First-principles data

[HSE06-D3(BJ)//r2SCAN+rVV10] HfF4 (bulk) (C2/c), etch reaction HfF4(s) + 3 NH3(g) → HfF(NH2)3(g) + 3 HF(g) (remark: only r2SCAN+rVV10 has a lab check's verdict): overall reaction energy, normalized per atom removed = 5.83 eV